Calculated properties

Within RPBE, S substituting for Al at the Σ3 (112)[1-10] symmetric tilt grain boundary in L12 Al3Sc (0.61 solute atoms per nm²) (remark: not checked against measurements) is found to have a segregation energy from the same sort of site in bulk Al₃Sc (negative if bound) at the most stable site of -1.26 eV.